Computed values

Formula & Space group & Functional & Result \\
\hline
CdAc$_{2}$H$_{2}$ & #139 & LDA & mean atomic volume 22 Å³ per atom \\
HgCuSi$_{3}$As$_{5}$ & #1 & HSE06 & calculated bandgap 1.1 eV \\
TlRb$_{2}$IBr$_{2}$ & #164 & r2SCAN & E$_{form}$ -1.5 eV per atom \\
Tc$_{3}$Zr & #225 & PBEsol & E$_{form}$ -0.1 eV per atom \\
Pd$_{2}$KP$_{2}$ & #123 & r2SCAN & calculated density 4.91 g/cm3; crystal binding energy relative to isolated atoms 3.65 eV per atom; electronic DOS g(E$_{F}$) 0.675 per eV per atom \\
ScSiB$_{3}$O$_{8}$ & #33 & r2SCAN & mean atomic volume 9 Å³ per atom \\
InSrN & #129 & r2SCAN+rVV10 & solar absorptance of a flat surface 54 %; −Re(ε)/Im(ε) at a wavelength of 1064 nm 0.85; power reflection coefficient at 1064 nm 64 %; daylight transmittance at a film thickness of 10 nm 57 %; reflectance difference between polarizations at 1064 nm 45 points; plasma frequency anisotropy ω$_{p}$,mid/ω$_{p}$,max along the principal axes 1 \\
IrRh$_{6}$Sc & #225 & PBEsol & magnetic moment per atom 0.0 μ_B/atom \\
TiZrTe$_{4}$ & #164 & r2SCAN+D4 & E$_{form}$ -0.9 eV per atom \\
SnMgRb$_{2}$Cl$_{6}$ & #4 & r2SCAN+rVV10 & calculated density 3.09 g/cm3; energy above the convex hull of competing phases 41 meV/atom; crystal binding energy relative to isolated atoms 3.44 eV per atom \\
MoLaLi$_{3}$N$_{4}$ & #23 & r2SCAN & magnetic moment per atom 0.0 μ_B/atom \\
K$_{2}$CdTe$_{2}$O$_{6}$ & #166 & r2SCANh & magnetic moment per atom 0.0 μ_B/atom \\